Computed values

- NbPtGa (No. 216): PBEsol isotropic shear modulus μ (Hill approximation) 72.05 GPa, Young's modulus E in the Hill approximation 191.2 GPa, elastic modulus C<sub>11</sub> 250.9 GPa, elastic modulus C<sub>12</sub> 150.8 GPa, elastic modulus C<sub>44</sub> 91.97 GPa